[harmonic transition-state theory on RPBE//rev-vdW-DF2] reaction ZrCl2* → ZrCl* + Cl* on Al-terminated D023-ZrAl3(110): log10(k_1/s⁻¹), forward step, T = 200 °C = 5.7, log10(k_1/s⁻¹), forward step, T = 300 °C = 6.9, log10(k_1/s⁻¹), forward step, T = 400 °C = 7.7, lg(k_rev/s⁻¹) at 300 °C, site-normalised, unit coverages = 7.2
[harmonic transition-state theory on rev-vdW-DF2] reaction SiH3Cl* → SiH2Cl* + H* on Ni/Si-terminated NiSi(111) precovered with 1.9 (Cp) per nm², cell cross-section 1.54 nm^2 (remark: this method missed its lab check on clean surfaces' barriers; an adsorbed state may be short-lived; the surface itself rearranges): log10(k_1/s⁻¹), forward step, T = 200 °C = 9.9, log10(k_1/s⁻¹), forward step, T = 300 °C = 10.3, log10(k_1/s⁻¹), forward step, T = 400 °C = 10.6
[harmonic transition-state theory on rev-vdW-DF2] the reaction RhCl(CO)2* + H* → Rh(CO)2* + HCl* on Al/Rh-terminated RhAl(110) precovered with 11.9 H per nm², 1.01 nm² cell (remark: this method missed its lab check on clean surfaces' barriers; may be too fast, as any rise to the separated fragments isn't counted): log10(k_f/s⁻¹) at 200 °C, per site at unit coverages = 0.8, log10(k_f/s⁻¹) at 300 °C, per site at unit coverages = 3.1, log10(k_f/s⁻¹) at 400 °C, per site at unit coverages = 4.7
[harmonic transition-state theory on RPBE//rev-vdW-DF2] iodine loss from adsorbed SiIOH (SiIOH* → SiOH* + I*) on the Mo/Si-terminated (110) slab of tetragonal MoSi2 (remark: the saddle has no imaginary mode on a rigid slab): log10(k_1/s⁻¹), forward step, T = 200 °C = 12.4, log10(k_1/s⁻¹), forward step, T = 300 °C = 12.4, log10(k_1/s⁻¹), forward step, T = 400 °C = 12.4, lg(k_rev/s⁻¹) at 300 °C, site-normalised, unit coverages = 10.3
[harmonic transition-state theory on r²SCAN+rVV10//rev-vdW-DF2] CCHCHCHCCHCHC* fragmentation step giving CHCHCCHCHC* + CHC* on an Pt(111) slab (remark: the same calculation in rev-vdW-DF2 missed its lab check on barriers): log10(k_1/s⁻¹), forward step, T = 200 °C = -0.6, log10(k_1/s⁻¹), forward step, T = 300 °C = 1.9, log10(k_1/s⁻¹), forward step, T = 400 °C = 3.7, lg(k_rev/s⁻¹) at 300 °C, site-normalised, unit coverages = 5.9
[harmonic transition-state theory on rev-vdW-DF2] reaction Al(N(CH3)2)I2* → Al(N(CH3)2)I* + I* on Al/Cu-terminated η2-CuAl(001) (axes b < c < a) (remark: this method missed its lab check on barriers): log10(k_1/s⁻¹), forward step, T = 200 °C = 9.4, log10(k_1/s⁻¹), forward step, T = 300 °C = 10.0, log10(k_1/s⁻¹), forward step, T = 400 °C = 10.4, lg(k_rev/s⁻¹) at 300 °C, site-normalised, unit coverages = 8.1, log10 of the reactive sticking coefficient at 300 °C = 0.0
[harmonic transition-state theory on optB88-vdW//rev-vdW-DF2] TiBr2* → TiBr* + Br* on the Si/Ti-terminated C54-TiSi2(131) surface (lattice parameters a < b < c) (remark: the same calculation in rev-vdW-DF2 missed its lab check on barriers; the saddle has no imaginary mode on a rigid slab): log10(k_1/s⁻¹), forward step, T = 200 °C = 2.4, log10(k_1/s⁻¹), forward step, T = 300 °C = 4.2, log10(k_1/s⁻¹), forward step, T = 400 °C = 5.5, lg(k_rev/s⁻¹) at 300 °C, site-normalised, unit coverages = 10.4
[harmonic transition-state theory on rev-vdW-DF2] the reaction Ir(cyclo[C(CH2)CHCHCHCH])* → Ir* + cyclo[C(CH2)CHCHCHCH]* on Ir(211) precovered with 3.7 O per nm², 1.09 nm² cell (remark: this method missed its lab check on clean surfaces' barriers; the barrier may be far too high, as the path may not begin at the reactant's lowest pose; the layer rearranges into a higher form than its reference, and a lower one may exist; DFT didn't follow the whole path): log10(k_1/s⁻¹), forward step, T = 200 °C = -5.4, log10(k_1/s⁻¹), forward step, T = 300 °C = -2.3, log10(k_1/s⁻¹), forward step, T = 400 °C = -0.1, lg(k_rev/s⁻¹) at 300 °C, site-normalised, unit coverages = 1.7
[harmonic transition-state theory on RPBE//rev-vdW-DF2] CH3CH2I* dissociation to CH3CHI* + H* on Cl/Ru(0001) with 5.9 Cl atoms/nm², cell cross-section 1.02 nm^2 (remark: the barrier may be too high, as the path starts above the reactants' lowest state): log10(k_1/s⁻¹), forward step, T = 200 °C = -1.9, log10(k_1/s⁻¹), forward step, T = 300 °C = 0.6, log10(k_1/s⁻¹), forward step, T = 400 °C = 2.3, lg(k_rev/s⁻¹) at 300 °C, site-normalised, unit coverages = 8.4
[harmonic transition-state theory on RPBE//rev-vdW-DF2] surface step Rh(CH2CHCH2)3* + O* → Rh(CH2CHCH2)2(CH2CHCH)* + OH* on the (111) face of rhodium (remark: a lower path, on which other bonds change too, may exist; the barrier may be far too high, as the path may not begin at the reactant's lowest pose): log10(k_f/s⁻¹) at 200 °C, per site at unit coverages = 6.1, log10(k_f/s⁻¹) at 300 °C, per site at unit coverages = 7.4, log10(k_f/s⁻¹) at 400 °C, per site at unit coverages = 8.3
[harmonic transition-state theory on optB88-vdW//rev-vdW-DF2] reaction Al(C2H5)3* → Al(C2H5)2* + C2H5* on Al-terminated RuAl(100) precovered with 2.5 Me-amd per nm², 1.61 nm² cell, Me-amd: N,N'-dimethylacetamidinate (remark: the same calculation in rev-vdW-DF2 missed its lab check on clean surfaces' barriers; the layer rearranges into a higher form than its reference, and a lower one may exist; may be too fast, as any rise to the separated fragments isn't counted): log10(k_1/s⁻¹), forward step, T = 200 °C = 4.3, log10(k_1/s⁻¹), forward step, T = 300 °C = 5.8, log10(k_1/s⁻¹), forward step, T = 400 °C = 6.9, log10(reaction probability per collision from the gas) at 300 °C, site blocking by the layer ignored = -6.0
[harmonic transition-state theory on RPBE//rev-vdW-DF2] reaction SiCH3* → CH3* + Si* on Ni-terminated δ-Ni2Si(100) (axes b < a < c) precovered with 13.4 Si per nm², cell cross-section 1.05 nm^2 (remark: the surface itself rearranges): log10(k_1/s⁻¹), forward step, T = 200 °C = -2.8, log10(k_1/s⁻¹), forward step, T = 300 °C = -0.1, log10(k_1/s⁻¹), forward step, T = 400 °C = 1.8, lg(k_rev/s⁻¹) at 300 °C, site-normalised, unit coverages = -4.4
[harmonic transition-state theory on r²SCAN+rVV10//rev-vdW-DF2] reaction Mo(PhEt)* + O* → Mo* + cyclo[C(CH2CH3)(O)CHCHCHCHCH]* on Mo(110), PhEt: ethylbenzene (remark: the same calculation in rev-vdW-DF2 missed its lab check on barriers; an adsorbate's ring lies on the surface, and has nearly left its metal; the saddle is only one stage's, and another may be higher; the barrier may be far too high, as the path may not begin at the reactant's lowest pose; DFT didn't follow the whole path): log10(k_f/s⁻¹) at 200 °C, per site at unit coverages = -20.2, log10(k_f/s⁻¹) at 300 °C, per site at unit coverages = -14.5, log10(k_f/s⁻¹) at 400 °C, per site at unit coverages = -10.5
[harmonic transition-state theory on RPBE//rev-vdW-DF2] reaction ScCp2Cl* → ScCp2* + Cl* on Al/Sc-terminated Al3Sc(111) precovered with 6.9 Cl per nm², cell cross-section 2.03 nm^2 (remark: an adsorbed state may be short-lived; the barrier may be too high, as the path starts above the reactants' lowest state; may be too fast, as any rise to the separated fragments isn't counted): log10(k_1/s⁻¹), forward step, T = 200 °C = -9.2, log10(k_1/s⁻¹), forward step, T = 300 °C = -5.6, log10(k_1/s⁻¹), forward step, T = 400 °C = -3.1
[harmonic transition-state theory on rev-vdW-DF2] dissociation of adsorbed SiClOCH(CH3)2 into adsorbed SiOCH(CH3)2 and Cl on the Si/Ti-terminated Ti5Si3(0001) surface (remark: this method missed its lab check on barriers; the program warned about an electronic state; the barrier may be far too high, as the top wasn't joined to the reactant; no saddle, as the path falls straight to the products): log10(k_1/s⁻¹), forward step, T = 200 °C = 3.5, log10(k_1/s⁻¹), forward step, T = 300 °C = 5.2, log10(k_1/s⁻¹), forward step, T = 400 °C = 6.4, lg(k_rev/s⁻¹) at 300 °C, site-normalised, unit coverages = -2.2
[harmonic transition-state theory on rev-vdW-DF2] reaction Ni(iPr-amd)2* + H* → Ni(iPr-amd)* + HiPr-amd* on Al-terminated Ni2Al3(10-11), HiPr-amd: N,N'-diisopropylacetamidine, iPr-amd: N,N'-diisopropylacetamidinate (remark: this method missed its lab check on barriers; the barrier may be far too high, as the path may not begin at the reactant's lowest pose): log10(k_f/s⁻¹) at 200 °C, per site at unit coverages = -4.6, log10(k_f/s⁻¹) at 300 °C, per site at unit coverages = -1.4, log10(k_f/s⁻¹) at 400 °C, per site at unit coverages = 0.8, lg(k_rev/s⁻¹) at 300 °C, site-normalised, unit coverages = -6.6
[harmonic transition-state theory on r²SCAN+rVV10//rev-vdW-DF2] reaction HfCpCl2* → HfCl2* + (Cp)* on Si-terminated HfSi(210) (axes b < c < a) (remark: the same calculation in rev-vdW-DF2 missed its lab check on barriers; DFT didn't follow the whole path): log10(k_1/s⁻¹), forward step, T = 200 °C = -3.4, log10(k_1/s⁻¹), forward step, T = 300 °C = -0.5, log10(k_1/s⁻¹), forward step, T = 400 °C = 1.6, lg(k_rev/s⁻¹) at 300 °C, site-normalised, unit coverages = 8.5
[harmonic transition-state theory on RPBE//rev-vdW-DF2] reaction SiH2F* → SiHF* + H* on Si-terminated ZrSi2(021) (axes c < a < b): log10(k_1/s⁻¹), forward step, T = 200 °C = 6.4, log10(k_1/s⁻¹), forward step, T = 300 °C = 7.5, log10(k_1/s⁻¹), forward step, T = 400 °C = 8.3, lg(k_rev/s⁻¹) at 300 °C, site-normalised, unit coverages = 4.4
[harmonic transition-state theory on RPBE//rev-vdW-DF2] splitting of Co(CO)3(NO)* into Co(CO)2(NO)* and CO* on the silicon-terminated (111) face of CoSi2 already carrying 5.4 adsorbed iodine atoms per square nanometer, cell cross-section 1.12 nm^2 (remark: DFT didn't follow the whole path; may be too fast, as any rise to the separated fragments isn't counted; the reactant is unbound in this method, so this means little): log10(k_1/s⁻¹), forward step, T = 200 °C = -12.7, log10(k_1/s⁻¹), forward step, T = 300 °C = -8.8, log10(k_1/s⁻¹), forward step, T = 400 °C = -6.0
[harmonic transition-state theory on optB88-vdW//rev-vdW-DF2] elementary step H2O* + * → OH* + H* on NiAl(100) with Al termination (remark: the same calculation in rev-vdW-DF2 missed its lab check on barriers): log10(k_1/s⁻¹), forward step, T = 200 °C = 11.6, log10(k_1/s⁻¹), forward step, T = 300 °C = 11.7, log10(k_1/s⁻¹), forward step, T = 400 °C = 11.9, lg(k_rev/s⁻¹) at 300 °C, site-normalised, unit coverages = -3.2, log10 of the reactive sticking coefficient at 300 °C = 0.0
[harmonic transition-state theory on RPBE//rev-vdW-DF2] HF dissociation (HF* → F* + H*) on Al/Ir-terminated IrAl(110) carrying 11.7 preadsorbed F per square nanometre, cell cross-section 1.02 nm^2 (remark: the surface itself rearranges; the layer rearranges into a lower form than its reference; the layer has a lower arrangement that the search missed; counts from the reactant's rearranged layer; the top may be too high, as its layer is in a higher form than the reactant's; may include a further rebuilding of the surface): log10(k_1/s⁻¹), forward step, T = 200 °C = 6.9, log10(k_1/s⁻¹), forward step, T = 300 °C = 8.0, log10(k_1/s⁻¹), forward step, T = 400 °C = 8.9
[harmonic transition-state theory on r²SCAN+rVV10//rev-vdW-DF2] the reaction SiH3Cl* → SiH3* + Cl* on Si-terminated NiSi2(111) precovered with 9.5 Cl per nm², 1.15 nm² cell (remark: the same calculation in rev-vdW-DF2 missed its lab check on clean surfaces' barriers; the surface itself rearranges; the layer rearranges into a higher form than its reference, and a lower one may exist): log10(k_1/s⁻¹), forward step, T = 200 °C = -24.8, log10(k_1/s⁻¹), forward step, T = 300 °C = -18.6, log10(k_1/s⁻¹), forward step, T = 400 °C = -14.3, lg(k_rev/s⁻¹) at 300 °C, site-normalised, unit coverages = -4.5, log10(reaction probability per collision from the gas) at 300 °C, site blocking by the layer ignored = -31.4
[harmonic transition-state theory on rev-vdW-DF2] reaction TiCl4* → TiCl3* + Cl* on Al-terminated Al3Ti(110) precovered with 5.7 C2H5 per nm², cell cross-section 1.4 nm^2 (remark: this method missed its lab check on clean surfaces' barriers; the program warned about an electronic state; the layer rearranges into a higher form than its reference, and a lower one may exist; only an estimate, as no saddle converged; may be too fast, as any rise to the separated fragments isn't counted): log10(k_1/s⁻¹), forward step, T = 200 °C = -1.3, log10(k_1/s⁻¹), forward step, T = 300 °C = 1.2, log10(k_1/s⁻¹), forward step, T = 400 °C = 3.0, log10(reaction probability per collision from the gas) at 300 °C, site blocking by the layer ignored = -11.7
[harmonic transition-state theory on RPBE//rev-vdW-DF2] the reaction NH2* → NH* + H* on Si-terminated tetragonal WSi2(112) precovered with 7.2 N per nm², 1.24 nm² cell (remark: the surface itself rearranges): log10(k_1/s⁻¹), forward step, T = 200 °C = -5.5, log10(k_1/s⁻¹), forward step, T = 300 °C = -2.4, log10(k_1/s⁻¹), forward step, T = 400 °C = -0.2, lg(k_rev/s⁻¹) at 300 °C, site-normalised, unit coverages = -0.5
[harmonic transition-state theory on r²SCAN+rVV10//rev-vdW-DF2] reaction HCl* → Cl* + H* on Ru/Si-terminated CsCl-type RuSi(110) precovered with 8.2 Cl per nm², cell cross-section 0.97 nm^2 (remark: the same calculation in rev-vdW-DF2 missed its lab check on clean surfaces' barriers; the surface itself rearranges; the layer has a lower arrangement that the search missed; the layer rearranges into a higher form than its reference, and a lower one may exist; the search may have missed a lower arrangement of the layer): log10(k_1/s⁻¹), forward step, T = 200 °C = 5.2, log10(k_1/s⁻¹), forward step, T = 300 °C = 6.3, log10(k_1/s⁻¹), forward step, T = 400 °C = 7.1
[harmonic transition-state theory on rev-vdW-DF2] reaction TaBr5* → TaBr4* + Br* on Si-terminated TaSi2(10-12) precovered with 6.5 CH3 per nm², cell cross-section 1.53 nm^2 (remark: this method missed its lab check on clean surfaces' barriers; the surface itself rearranges; the saddle has no imaginary mode on a rigid slab; the layer rearranges into a higher form than its reference, and a lower one may exist; getting through the layer probably has a higher barrier; may be too fast, as any rise to the separated fragments isn't counted): log10(k_1/s⁻¹), forward step, T = 200 °C = 5.9, log10(k_1/s⁻¹), forward step, T = 300 °C = 6.7, log10(k_1/s⁻¹), forward step, T = 400 °C = 7.2
[harmonic transition-state theory on optB88-vdW//rev-vdW-DF2] SiH3N(CH3)2* → N(CH3)2* + SiH3* step on Si-terminated NbSi2(10-12) already holding 3.9 CH3O* per nm², cell cross-section 1.53 nm^2 (remark: the same calculation in rev-vdW-DF2 missed its lab check on clean surfaces' barriers; an adsorbed state may be short-lived; only an estimate, as no saddle converged; may be too fast, as any rise to the separated fragments isn't counted; further bonds break past the saddle): log10(k_1/s⁻¹), forward step, T = 200 °C = 10.1, log10(k_1/s⁻¹), forward step, T = 300 °C = 10.6, log10(k_1/s⁻¹), forward step, T = 400 °C = 10.9
[harmonic transition-state theory on RPBE//rev-vdW-DF2] the reaction Si(CH3)2(N(CH3)2)* → Si(CH3)(N(CH3)2)* + CH3* on W(110): log10(k_1/s⁻¹), forward step, T = 200 °C = 6.9, log10(k_1/s⁻¹), forward step, T = 300 °C = 8.0, log10(k_1/s⁻¹), forward step, T = 400 °C = 8.7, lg(k_rev/s⁻¹) at 300 °C, site-normalised, unit coverages = 1.8
[harmonic transition-state theory on r²SCAN+rVV10//rev-vdW-DF2] reaction Al(C2H5)3* → Al(C2H5)2* + C2H5* on Al-terminated θ-CuAl2(001) precovered with 1.1 iPr-amd per nm², 1.83 nm² cell, iPr-amd: N,N'-diisopropylacetamidinate (remark: the same calculation in rev-vdW-DF2 missed its lab check on clean surfaces' barriers; the surface itself rearranges; the layer rearranges into a higher form than its reference, and a lower one may exist; no saddle was found on the path; may be too fast, as any rise to the separated fragments isn't counted): log10(k_1/s⁻¹), forward step, T = 200 °C = 10.4, log10(k_1/s⁻¹), forward step, T = 300 °C = 10.8, log10(k_1/s⁻¹), forward step, T = 400 °C = 11.1
[harmonic transition-state theory on r²SCAN+rVV10//rev-vdW-DF2] elementary step SiH4* → SiH3* + H* on the F-precovered (5.7 per nm²) Si-terminated PtSi(011) surface, axes b < a < c, cell cross-section 1.58 nm^2 (remark: the same calculation in rev-vdW-DF2 missed its lab check on clean surfaces' barriers; the surface itself rearranges; the layer rearranges into a lower form than its reference; it may split as it lands; the layer has a lower arrangement that the search missed; counts from the reactant's rearranged layer): log10(k_1/s⁻¹), forward step, T = 200 °C = 6.1, log10(k_1/s⁻¹), forward step, T = 300 °C = 7.0, log10(k_1/s⁻¹), forward step, T = 400 °C = 7.6